Computed values

- rutile tin dioxide, tin–oxygen divacancy (VSn–VO), charge -1, spin 1/2, about C1 symmetry, nucleus: Sn with 6 O at 2.02 to 2.08 Å, 3.93 Å from the atom with the most spin: HSE (remark: the isotropic part lacks core polarization) isotropic ¹¹⁹Sn hyperfine coupling constant A_iso 19.6 MHz, anisotropic part (A∥ − a)/2 of the ¹¹⁹Sn hyperfine interaction -0.37 MHz